DFT results

| crystal | case | method | remark | result |
|---|---|---|---|---|
| chlorine–rubidium neutral-atom pair in isolation | lowest electronic state found, relative to the separated-atom limit | scalar-relativistic CCSD(T) | not checked against measurements | energy relative to the separated atoms at R = 0.4 Å 2299.9 eV; energy relative to the separated atoms at R = 0.45 Å 1683.7 eV; energy relative to the separated atoms at R = 0.5 Å 1225.8 eV; energy relative to the separated atoms at R = 0.6 Å 697.1 eV; energy relative to the separated atoms at R = 0.7 Å 435.5 eV; energy relative to the separated atoms at R = 0.8 Å 287.5 eV |
| an isolated pair of neutral He atoms | lowest electronic state found, relative to the separate atoms | scalar-relativistic PBE0 | the same calculation in r2SCAN missed its lab check on noble gases' repulsion below 80 eV | energy relative to the separated atoms at R = 1.2 Å 1.735 eV; energy relative to the separated atoms at R = 1.3 Å 1.143 eV; energy relative to the separated atoms at R = 1.4 Å 0.748 eV; energy relative to the separated atoms at R = 1.5 Å 0.486 eV; energy relative to the separated atoms at R = 1.6 Å 0.313 eV; energy relative to the separated atoms at R = 1.8 Å 0.125 eV |
| magnesium–chlorine neutral-atom pair in isolation | lowest electronic state found, relative to the separated-atom limit | scalar-relativistic r²SCAN | not checked against measurements | energy relative to the separated atoms at R = 0.4 Å 996.1 eV; energy relative to the separated atoms at R = 0.45 Å 754.4 eV; energy relative to the separated atoms at R = 0.5 Å 558.4 eV; energy relative to the separated atoms at R = 0.6 Å 314.7 eV; energy relative to the separated atoms at R = 0.7 Å 189.1 eV; energy relative to the separated atoms at R = 0.8 Å 120.7 eV |
| fluorine–bromine neutral-atom pair in isolation | lowest electronic state found, relative to the separated-atom limit | scalar-relativistic LDA | not checked against measurements | energy relative to the separated atoms at R = 0.15 Å 10453.4 eV; energy relative to the separated atoms at R = 0.2 Å 6050.1 eV; energy relative to the separated atoms at R = 0.25 Å 3876.4 eV; energy relative to the separated atoms at R = 0.3 Å 2552.8 eV; energy relative to the separated atoms at R = 0.35 Å 1732.6 eV; energy relative to the separated atoms at R = 0.4 Å 1212.1 eV |
| xenon–iridium neutral-atom pair in isolation | lowest electronic state found, relative to the separated-atom limit | scalar-relativistic ωB97M-V | not checked against measurements | energy relative to the separated atoms at R = 0.4 Å 8804.0 eV; energy relative to the separated atoms at R = 0.45 Å 6128.5 eV; energy relative to the separated atoms at R = 0.5 Å 4421.7 eV; energy relative to the separated atoms at R = 0.6 Å 2467.7 eV; energy relative to the separated atoms at R = 0.7 Å 1427.0 eV; energy relative to the separated atoms at R = 0.8 Å 852.1 eV |
| aluminum–argon neutral-atom pair in isolation | lowest electronic state found, relative to the separated-atom limit | scalar-relativistic CCSD(T) | not checked against measurements | energy relative to the separated atoms at R = 0.125 Å 11711.7 eV; energy relative to the separated atoms at R = 0.15 Å 8562.0 eV; energy relative to the separated atoms at R = 0.2 Å 4958.6 eV; energy relative to the separated atoms at R = 0.25 Å 3117.8 eV; energy relative to the separated atoms at R = 0.35 Å 1521.3 eV; energy relative to the separated atoms at R = 0.4 Å 1135.0 eV |
| germanium–cadmium neutral-atom pair in isolation | lowest electronic state found, relative to the separated-atom limit | scalar-relativistic Hartree-Fock | not checked against measurements | energy relative to the separated atoms at R = 1.4 Å 30.10 eV; energy relative to the separated atoms at R = 1.5 Å 20.05 eV; energy relative to the separated atoms at R = 1.6 Å 13.46 eV; energy relative to the separated atoms at R = 1.8 Å 6.037 eV; energy relative to the separated atoms at R = 2 Å 2.525 eV; energy relative to the separated atoms at R = 2.2 Å 0.855 eV |
| calcium–lutetium neutral-atom pair in isolation | lowest electronic state found, relative to the separated-atom limit | scalar-relativistic LDA | not checked against measurements | energy relative to the separated atoms at R = 0.3 Å 8130.1 eV; energy relative to the separated atoms at R = 0.35 Å 5409.9 eV; energy relative to the separated atoms at R = 0.4 Å 3713.9 eV; energy relative to the separated atoms at R = 0.45 Å 2587.9 eV; energy relative to the separated atoms at R = 0.5 Å 1840.9 eV; energy relative to the separated atoms at R = 0.6 Å 1001.2 eV |
| magnesium–lead neutral-atom pair in isolation | lowest electronic state found, relative to the separated-atom limit | scalar-relativistic ωB97M-V | not checked against measurements; lacks spin-orbit coupling, which matters here | energy relative to the separated atoms at R = 1 Å 130.5 eV; energy relative to the separated atoms at R = 1.1 Å 84.82 eV; energy relative to the separated atoms at R = 1.2 Å 56.29 eV; energy relative to the separated atoms at R = 1.3 Å 38.05 eV; energy relative to the separated atoms at R = 1.4 Å 26.16 eV; energy relative to the separated atoms at R = 1.5 Å 18.18 eV |
| oxygen–tellurium neutral-atom pair in isolation | lowest electronic state found, relative to the separated-atom limit | scalar-relativistic ωB97M-V | not checked against measurements | energy relative to the separated atoms at R = 0.5 Å 847.6 eV; energy relative to the separated atoms at R = 0.6 Å 477.1 eV; energy relative to the separated atoms at R = 0.7 Å 283.6 eV; energy relative to the separated atoms at R = 0.8 Å 177.3 eV; energy relative to the separated atoms at R = 0.9 Å 113.4 eV; energy relative to the separated atoms at R = 1 Å 68.99 eV |
| fluorine–vanadium neutral-atom pair in isolation | lowest electronic state found, relative to the separated-atom limit | scalar-relativistic r²SCAN | not checked against measurements; r2SCAN's free V atom has a configuration that isn't the lowest in CCSD(T) | energy relative to the separated atoms at R = 0.7 Å 134.3 eV; energy relative to the separated atoms at R = 0.8 Å 77.72 eV; energy relative to the separated atoms at R = 0.9 Å 46.44 eV; energy relative to the separated atoms at R = 1 Å 27.02 eV; energy relative to the separated atoms at R = 1.1 Å 14.40 eV; energy relative to the separated atoms at R = 1.2 Å 6.223 eV |
| chromium–iodine neutral-atom pair in isolation | lowest electronic state found, relative to the separated-atom limit | scalar-relativistic r²SCAN | not checked against measurements | energy relative to the separated atoms at R = 1.3 Å 49.87 eV; energy relative to the separated atoms at R = 1.4 Å 33.11 eV; energy relative to the separated atoms at R = 1.5 Å 21.56 eV; energy relative to the separated atoms at R = 1.6 Å 13.56 eV; energy relative to the separated atoms at R = 1.8 Å 4.207 eV; energy relative to the separated atoms at R = 2 Å -0.186 eV |